MnNb4S8 in P63/mmc was studied in r²SCAN, where its interband part of Im ε(ω) at a photon energy of 3 eV equals 10 and its interband part of Im ε(ω) at a photon energy of 5 eV equals 11.
LiLaSb2 in P4/nmm was studied in r2SCAN+rVV10, where its interband part of Im ε(ω) at a photon energy of 3 eV equals 14 and its interband part of Im ε(ω) at a photon energy of 5 eV equals 8.2.